With DD-PBE0 on HSE06 geometries, we obtain for N on O's site next to a vacancy of Zn in wurtzite ZnO [P63mc] (charge 0, spin 1/2, about C1 symmetry, nucleus: Zn with 4 O at 1.94 to 2.06 Å, 2.89 Å from the atom with the most spin) (remark: this charge is never the stable one) a ⁶⁷Zn quadrupolar coupling constant C_Q of 20.8 MHz and a net spin within the atom's Voronoi cell of 0.004 electrons.